Computed values

an NbOI2-type monolayer of NbOBr2, at +4% strain along the halogen-bridged axis with the other axis held, in a form with the cell's two metals shifted opposite ways, on the polar form's lattice by DFT-PBEsol (remark: not checked against measurements) → energy relative to the polar phase 3.53 meV per 8-atom cell
an NbOI2-type monolayer of NbOCl2, at -4% biaxial strain, in a form with no polar shift, on the polar form's lattice by DFT-PBEsol (remark: not checked against measurements; it has no polar well) → energy relative to the polar phase 0.0 meV per 8-atom cell